Computed values

WC run on hexagonal Br₆CsMn₂Rb (space group P6̄m2) (remark: not the ground state) finished: formation energy per atom = -1.49 eV per atom
TM run on monoclinic Al₂InN₄Sc (space group C2/m) (remark: doubtful: it includes the strain energy of another functional's geometry) finished: formation energy per atom = -1.04 eV per atom
DFT-PBEsol run on tetragonal AgInMg₂Se₄ (space group I4̄2m) finished: formation energy per atom = -0.79 eV per atom
r2SCAN+D3(BJ) run on monoclinic MnS₆Ta₂ (space group C2/m), sheet, 1L nanosheet finished: formation energy per atom = -1.01 eV per atom
DFT (r2SCAN) run on rhombohedral As₂K₄Pd (space group R3̄m) finished: formation energy per atom = -0.44 eV per atom
DFT-PBEsol run on marrite (AgAsPbS₃) finished: formation energy per atom = -0.28 eV per atom
MS0 run on Pb2SnSeTe2 (space group P3m1) (remark: doubtful: it includes the strain energy of another functional's geometry) finished: formation energy per atom = -0.36 eV per atom
DFT-PBEsol run on orthorhombic BrCl₅Hf₂K₂ (space group Amm2) finished: formation energy per atom = -1.53 eV per atom